DFT results

La2Rh (space group Pnma) by r²SCAN -> worst-axis ρ_0λ 24.7 ×10⁻¹⁶ Ω m²
Sc4Ta2Ga3C3 (space group C2/c) by r²SCAN -> worst-axis ρ_0λ 71.0 ×10⁻¹⁶ Ω m²
BaIrInSn (space group #160) by r²SCAN -> worst-axis ρ_0λ 21.8 ×10⁻¹⁶ Ω m²
UAuGa (space group #194) by r²SCAN -> worst-axis ρ_0λ 49.9 ×10⁻¹⁶ Ω m²
CrAs (space group P63/mmc) by r²SCAN -> worst-axis ρ_0λ 39.2 ×10⁻¹⁶ Ω m²
PrZn3 (space group Pnma) by r²SCAN -> worst-axis ρ_0λ 19.5 ×10⁻¹⁶ Ω m²
CaHf4S8 (space group #166) by r²SCAN -> worst-axis ρ_0λ 130 ×10⁻¹⁶ Ω m²
Mg6PdBi3 (space group P21/m) by r²SCAN+rVV10 -> worst-axis ρ_0λ 344 ×10⁻¹⁶ Ω m²
Ca2LaPd9 (space group #166) by r²SCAN -> worst-axis ρ_0λ 29.9 ×10⁻¹⁶ Ω m²
Y2ScCuAl3Ge2 (space group Amm2) by r²SCAN -> worst-axis ρ_0λ 26.9 ×10⁻¹⁶ Ω m²
La4RhPtAu2 (space group P2/m) by r²SCAN -> worst-axis ρ_0λ 23.0 ×10⁻¹⁶ Ω m²
Ta3WMo8 (space group Immm) by r²SCAN -> worst-axis ρ_0λ 10.5 ×10⁻¹⁶ Ω m²